Relaxed structures from a DFT study of interstitial H near the interface of amorphous Al2O3 on ZnO(11-20)

They can include metastable forms and reference structures, such as a clean host or a free molecule. Learned potentials proposed many of the starting structures, and made any amorphous part.

A periodic cell (Al100HO278Zn128, net moment 1 μB), relaxed in HSE06:
507
Lattice="11.2082 10.4233 0 -11.2082 10.4233 0 0 0 24.4161" pbc="T T T"
Zn -3.683 13.137 0.242
Zn 7.526 13.136 0.243
O -7.264 7.173 0.496
O 3.943 7.173 0.494
O -1.534 1.75 0.574
Zn 3.835 5.168 0.594
O -3.654 10.051 0.572
O 7.554 10.052 0.573
Zn -1.659 10.215 0.575
Zn 9.55 10.215 0.575
O -1.533 12.173 0.573
Zn 3.837 15.592 0.598
O -3.655 4.612 0.709
O 1.863 4.64 0.735
O -3.653 15.037 0.711
O 1.863 15.064 0.736
Zn 1.858 2.634 0.774
O -1.738 7.295 0.815
Zn -3.581 7.932 0.795
Zn 1.992 7.927 0.76
Zn 7.628 7.932 0.794
O -9.208 9.824 0.813
O 2 9.824 0.811
O -7.428 12.517 0.828
O 3.779 12.517 0.823
Zn 1.858 13.058 0.772
O -1.737 17.72 0.816
Zn 1.993 18.35 0.761
Zn -1.898 5.259 0.907
Zn -7.463 10.506 0.91
Zn 3.744 10.507 0.907
Zn -1.896 15.683 0.908
Zn -6.38 7.822 2.248
Zn 4.828 7.825 2.243
O -4.492 12.514 2.188
O 6.715 12.515 2.196
Zn -0.859 12.96 2.248
Zn -0.861 2.534 2.251
O 4.725 4.661 2.271
Zn -4.571 5.211 2.256
O -4.526 7.214 2.34
O 6.683 7.218 2.341
O -6.341 9.814 2.328
O -0.828 9.787 2.331
O 4.868 9.815 2.324
O 10.381 9.788 2.332
Zn 1.032 10.418 2.349
Zn -4.483 10.559 2.286
Zn 6.725 10.561 2.286
O 4.726 15.082 2.276
Zn -4.571 15.637 2.256
O 1.044 1.987 2.381
O -0.808 4.536 2.354
O 1.12 7.195 2.42
Zn -0.735 7.83 2.413
Zn -10.175 10.418 2.351
O 1.043 12.41 2.377
Zn -6.334 13.115 2.387
Zn 4.872 13.113 2.382
O -0.805 14.962 2.356
O 1.122 17.619 2.421
Zn -0.734 18.254 2.413
Zn 1.028 5.241 2.453
Zn 1.033 15.664 2.455
Zn -3.588 13.054 3.843
O -1.733 1.976 3.925
O -3.624 4.607 3.921
Zn 3.858 5.251 3.929
O -7.297 7.217 3.899
O 3.908 7.229 3.895
O -3.595 9.796 3.885
O 7.609 9.807 3.891
O -1.725 12.399 3.923
O 3.903 12.405 3.943
Zn 7.611 13.054 3.856
O -3.624 15.03 3.921
Zn 3.872 15.66 3.948
Zn 2.028 2.585 3.984
O 2.012 4.569 3.994
Zn -1.747 5.178 3.988
O -1.716 7.163 3.988
Zn -3.586 7.81 3.957
Zn 7.621 7.82 3.958
Zn 2.039 7.851 4.016
O -9.18 9.822 3.984
O 2.023 9.823 3.984
Zn -7.302 10.421 3.958
Zn -1.729 10.418 3.956
Zn 3.902 10.416 3.953
Zn 9.478 10.419 3.956
O -7.295 12.412 3.958
Zn 2.022 13.006 3.981
O 2.02 14.99 3.995
Zn -1.747 15.604 3.988
O -1.719 17.589 3.988
Zn 2.046 18.272 4.016
Zn -0.784 2.573 5.548
O 4.802 4.606 5.534
Zn 4.836 7.805 5.55
Zn -4.493 10.389 5.537
Zn 6.711 10.409 5.542
O -4.477 12.365 5.486
O 6.713 12.393 5.516
Zn -4.518 15.632 5.549
O 1.09 1.962 5.6
O -0.779 4.554 5.587
Zn -4.517 5.196 5.553
Zn 1.086 5.187 5.624
O -4.503 7.177 5.588
O 1.104 7.171 5.62
O 6.704 7.188 5.588
Zn -6.37 7.795 5.551
Zn -0.773 7.791 5.598
O -6.367 9.771 5.558
O -0.786 9.775 5.577
O 4.84 9.783 5.558
O 10.424 9.775 5.574
Zn -10.123 10.405 5.602
Zn 1.083 10.407 5.603
O 1.092 12.388 5.605
Zn -6.355 13.019 5.581
Zn -0.785 12.996 5.551
Zn 4.843 13.017 5.564
O -0.775 14.978 5.583
O 4.815 15.001 5.554
Zn 1.092 15.608 5.621
O 1.105 17.591 5.616
Zn -0.769 18.216 5.594
Zn -3.566 12.98 7.145
Zn 7.657 12.979 7.144
O -3.543 14.989 7.15
O -1.681 1.929 7.191
Zn 2.029 2.568 7.224
O -3.568 4.538 7.151
O 2.033 4.549 7.23
Zn -1.694 5.152 7.229
Zn 3.896 5.187 7.195
O -1.69 7.136 7.216
O -7.294 7.155 7.181
O 3.914 7.166 7.182
Zn -3.559 7.768 7.212
Zn 2.04 7.783 7.243
Zn 7.651 7.777 7.211
O -3.561 9.745 7.154
O -9.182 9.75 7.206
O 2.033 9.763 7.206
O 7.648 9.755 7.154
Zn -7.308 10.367 7.177
Zn -1.696 10.373 7.229
Zn 3.905 10.389 7.177
Zn 9.517 10.369 7.229
O -7.325 12.342 7.179
O -1.695 12.359 7.191
O 3.918 12.373 7.179
Zn 2.044 12.991 7.223
H -5.414 13.826 7.171
O 2.033 14.972 7.229
Zn -1.671 15.588 7.23
Zn 3.9 15.598 7.195
O -1.686 17.57 7.216
Zn 2.04 18.195 7.242
Zn -0.74 2.518 8.816
O -0.755 4.5 8.839
O 4.826 4.568 8.836
Zn -4.494 5.15 8.768
Zn -0.74 7.748 8.823
Zn -6.349 7.76 8.803
Zn 4.858 7.77 8.806
O -6.351 9.734 8.774
O -0.757 9.727 8.849
O 4.856 9.746 8.775
Zn -4.471 10.331 8.802
Zn -10.102 10.374 8.834
Zn 1.103 10.376 8.833
Zn 6.734 10.35 8.797
O -4.44 12.307 8.811
O 6.751 12.336 8.784
Zn -0.74 12.941 8.813
Zn -6.312 12.983 8.766
Zn 4.886 12.978 8.784
O -0.75 14.923 8.842
O 4.841 14.961 8.812
Zn -4.494 15.585 8.769
Zn -0.737 18.174 8.826
O 1.142 1.934 8.872
Zn 1.112 5.133 8.875
O -4.477 7.13 8.857
O 1.132 7.121 8.876
O 6.73 7.14 8.856
O 10.453 9.728 8.853
O 1.145 12.359 8.867
Zn 1.116 15.554 8.877
O 1.133 17.541 8.878
O -3.545 4.485 10.336
O -3.546 14.909 10.333
O -1.624 1.83 10.448
O -7.251 7.114 10.433
O -1.648 7.065 10.428
O 3.954 7.128 10.438
O -9.158 9.713 10.41
O -3.512 9.669 10.377
O 2.043 9.716 10.411
O 7.692 9.681 10.371
Zn -7.302 10.375 10.373
Zn 3.901 10.37 10.379
O -1.615 12.251 10.45
O -7.212 12.365 10.39
O 3.987 12.357 10.407
Zn -3.476 12.926 10.393
Zn 7.723 12.927 10.381
Zn 3.915 15.556 10.444
O -1.651 17.491 10.427
Zn 2.119 2.537 10.488
O 2.035 4.531 10.504
Zn -1.668 5.07 10.499
Zn 3.901 5.148 10.466
Zn -3.515 7.704 10.474
Zn 7.693 7.715 10.472
Zn 2.083 7.751 10.474
Zn 2.113 12.957 10.492
O 2.043 14.951 10.501
Zn -1.669 15.495 10.499
Zn 2.09 18.171 10.472
Zn -1.638 10.254 10.556
Zn 9.569 10.256 10.557
O -6.284 9.729 11.931
O 4.924 9.731 11.936
Zn -0.577 2.364 12.024
Zn -4.406 5.076 12.017
O 6.795 12.255 12.05
Zn -0.576 12.789 12.027
Zn -4.406 15.501 12.015
O 1.308 1.786 12.148
O -0.687 4.341 12.087
Zn -0.748 7.608 12.09
Zn -6.334 7.735 12.072
Zn 4.874 7.738 12.078
Zn -4.394 10.221 12.075
Zn 6.813 10.223 12.074
O -4.412 12.254 12.056
Zn -6.32 12.914 12.073
Zn 4.886 12.912 12.082
O -0.684 14.767 12.085
O -6.314 14.938 12.104
O 4.895 14.935 12.098
Zn -0.746 18.031 12.089
Zn 1.151 5.086 12.237
O -4.477 7.061 12.245
O 6.732 7.063 12.244
O 1.218 7.152 12.244
O -0.689 9.591 12.216
Zn -10.009 10.235 12.153
Zn 1.197 10.236 12.158
O 1.308 12.209 12.154
Zn 1.156 15.509 12.232
O 1.22 17.575 12.242
O -0.688 20.015 12.213
O -3.197 4.122 13.139
O -3.195 14.545 13.135
O -1.987 6.499 13.21
O -3.138 9.25 13.194
O 8.071 9.251 13.191
O -8.542 9.403 13.218
O 2.665 9.402 13.22
O -1.986 16.923 13.207
O 2.465 4.167 13.404
O 3.75 6.776 13.414
O -7.479 12.023 13.376
O -1.905 11.953 13.426
O 3.729 12.023 13.386
O 9.303 11.952 13.424
Al -3.448 12.867 13.442
Al 7.76 12.865 13.438
O 2.465 14.591 13.402
O 3.75 17.199 13.411
Al -7.056 10.317 13.51
Al 4.151 10.317 13.516
Al 3.999 5.021 13.613
Al -3.352 7.551 13.588
Al 7.858 7.552 13.587
Al 2.286 7.752 13.589
Al 4.001 15.444 13.605
Al 2.287 18.175 13.587
Al -1.55 4.814 13.651
Al -1.547 15.238 13.65
Al 2.179 2.391 13.76
Al 2.179 12.815 13.765
Al -1.623 9.935 13.912
Al 9.586 9.935 13.91
O 0.571 2.865 14.366
O 0.21 5.541 14.354
O 0.569 13.291 14.367
O 0.209 15.965 14.353
O -5.68 9.984 14.471
O 5.527 9.981 14.475
O -0.119 0.258 14.615
O -0.119 10.681 14.616
O -1.276 8.332 14.841
O -4.421 12.423 14.83
O 6.786 12.422 14.826
O -1.276 18.755 14.838
Al -0.818 1.944 14.85
Al -0.818 12.368 14.851
O -6.293 14.635 14.866
O 4.915 14.636 14.861
O -1.689 3.701 15.082
O 1.354 8.116 15.093
O -1.691 14.125 15.082
O 1.354 18.54 15.091
Al -0.069 7.064 15.156
Al -0.068 17.488 15.155
Al 1.281 4.34 15.298
O -3.692 7.316 15.336
O 7.517 7.316 15.334
Al 1.28 14.766 15.297
Al -4.423 10.692 15.389
Al 6.785 10.691 15.389
O -2.661 10.385 15.52
O 8.547 10.384 15.519
O 2.743 5.546 15.703
Al -10.227 9.854 15.712
Al 0.98 9.854 15.713
O -8.796 10.794 15.727
O 2.411 10.794 15.727
O 2.741 15.97 15.704
O 2.513 2.985 15.781
O 2.512 13.409 15.779
Al -5.06 13.641 15.959
Al 6.149 13.64 15.955
Al 3.776 4.149 16.265
O -4.35 4.852 16.259
O -6.233 7.703 16.334
O 4.976 7.701 16.334
Al -2.24 7.798 16.278
Al 3.777 14.574 16.26
O -4.349 15.276 16.26
Al -2.239 18.223 16.276
Al -4.904 6.522 16.434
Al 6.307 6.523 16.433
O -1.076 1.822 16.61
O -0.914 6.652 16.642
O -1.077 12.246 16.611
O -0.914 17.077 16.642
Al -1.236 3.578 16.784
Al -1.237 14.002 16.783
O 0.359 4.371 16.872
Al -8.054 11.932 16.86
Al 3.155 11.933 16.859
O -6.564 13.11 16.944
O 4.645 13.11 16.939
O 0.358 14.795 16.872
Al 3.44 6.74 16.979
Al 3.439 17.163 16.979
O -4.875 10.497 17.072
O 6.334 10.496 17.073
Al -1.761 10.612 17.084
Al 9.448 10.612 17.084
O -0.125 9.735 17.209
O -0.125 20.158 17.208
O -3.942 13.169 17.359
O 7.266 13.168 17.356
O 4.536 5.369 17.476
O 4.537 15.792 17.474
Al -6.189 9.126 17.616
Al 5.02 9.127 17.615
O 1.724 6.814 17.721
O -2.507 8.79 17.683
O 8.701 8.791 17.682
O 1.723 17.238 17.722
O -7.276 10.493 17.844
O 3.933 10.494 17.843
Al -3.79 4.567 17.915
Al -3.79 14.992 17.917
Al 0.18 5.909 17.98
O -4.01 6.576 18.004
Al 0.179 16.333 17.979
O -4.009 17 18.004
O -2.022 4.429 18.143
O -2.022 14.853 18.144
Al -4.184 11.682 18.228
Al 7.024 11.682 18.227
O -7.349 7.904 18.396
O 3.858 7.905 18.395
O -9.058 12.033 18.441
O 2.151 12.033 18.44
O -2.533 11.16 18.619
O 8.675 11.16 18.619
O 2.769 4.16 18.882
Al -3.63 8.083 18.867
Al 7.579 8.084 18.867
Al -0.115 9.039 18.859
O 2.77 14.584 18.881
Al -0.115 19.462 18.858
Al 4.497 4.485 19.033
Al 4.497 14.91 19.032
Al 1.32 3.057 19.115
O -0.522 7.316 19.123
Al 2.344 7.662 19.136
O -5.076 9.095 19.135
O 6.132 9.095 19.134
Al 1.32 13.481 19.114
O -0.522 17.739 19.123
Al 2.344 18.085 19.137
Al -8.38 10.566 19.184
Al 2.828 10.566 19.183
O -4.955 14.593 19.233
O 6.253 14.592 19.231
O -9.585 9.254 19.297
O 1.623 9.255 19.297
O -0.345 2.394 19.367
O 0.379 4.755 19.401
O -0.344 12.818 19.367
O 0.379 15.179 19.4
Al -1.245 3.954 19.735
Al -1.244 14.377 19.735
O -4.92 11.896 19.914
O 6.288 11.896 19.913
Al -1.526 11.693 20.079
Al 9.682 11.692 20.079
O -0.825 9.957 20.194
O 10.383 9.957 20.194
O -2.567 2.781 20.302
O -2.567 13.204 20.303
Al -5.488 10.254 20.43
Al 5.72 10.254 20.43
O 2.178 6.651 20.48
O -3.061 7.73 20.489
O 8.147 7.73 20.489
Al -4.24 13.555 20.508
Al 6.968 13.555 20.507
O 2.178 17.075 20.481
Al -1.414 6.962 20.635
O -7.292 10.31 20.642
O 3.917 10.309 20.64
Al -1.414 17.386 20.635
Al 2.325 4.816 20.668
Al 2.326 15.24 20.668
O 4.189 4.737 20.777
O 4.189 15.16 20.776
O 1.761 3.054 20.883
O -1.743 5.236 20.891
O 1.762 13.479 20.882
O -1.742 15.659 20.892
O -4.334 4.373 21.796
O -0.181 7.625 21.76
O -4.573 9.65 21.818
O 6.636 9.65 21.818
O -4.334 14.797 21.797
O -0.18 18.049 21.76
O -1.068 1.187 21.964
Al -0.331 9.948 21.951
O -9.825 10.59 22.019
O 1.384 10.591 22.019
O -1.069 11.611 21.964
Al -0.331 20.37 21.951
Al 5.286 5.078 22.092
O -5.752 6.837 22.134
O 5.457 6.837 22.134
Al 1.601 7.106 22.129
Al -4.112 7.782 22.098
Al 7.097 7.783 22.097
Al 5.285 15.501 22.092
Al 1.602 17.53 22.13
Al 1.648 1.968 22.201
Al 1.648 12.393 22.2
Al -8.067 10.116 22.32
Al 3.141 10.116 22.318
O 1.834 5.29 22.36
O 1.835 15.713 22.36
Al -2.562 4.945 22.484
O -8.273 8.28 22.517
O 2.935 8.28 22.515
Al -2.562 15.369 22.485
O -7.906 11.998 22.708
O 3.304 11.998 22.705
O -2.737 6.787 22.769
O -2.736 17.211 22.769
O -2.416 3.314 23.104
O -2.416 13.738 23.104
Al -1.085 2.278 23.363
Al -6.631 7.925 23.388
Al 4.577 7.926 23.386
O -1.042 9.23 23.423
Al -1.085 12.702 23.363
O -1.042 19.653 23.424
O 0.679 2.748 23.497
Al -0.985 7.37 23.532
O 0.679 13.173 23.495
O -6.579 14.589 23.486
O 4.629 14.59 23.487
Al -0.984 17.793 23.532
O -0.898 5.332 23.578
O -6.692 9.811 23.556
O 4.516 9.812 23.554
Al -4.849 10.161 23.585
Al 6.359 10.161 23.585
O -5.085 11.994 23.618
O 6.124 11.995 23.62
O -0.898 15.757 23.578
Al -6.653 12.815 23.656
Al 4.556 12.816 23.654
Al 0.849 5.121 23.765
O -4.821 8.25 23.783
O 6.387 8.251 23.783
Al 0.85 15.545 23.765
O 0.877 7.008 23.9
O 0.877 17.432 23.9
